{"compound": "bare Ru(0001) slab", "system": "RuO4 adsorbed on a full inhibitor layer of acetylacetone (enol) (bound by Hacac → C5H7O2* + ½ H2; 2.5 per nm²), less one molecule per cell,, 1.57 nm² supercell", "method": "r2SCAN+rVV10", "shortest adsorbate–surface O–Ru distance (O of the adsorbate, Ru of the surface) [Å]": 1.92, "h(Ru) of the precursor above the uppermost heavy atom of the unperturbed layer [Å]": -0.1, "net Bader charge of the adsorbed molecule [e]": -1.86}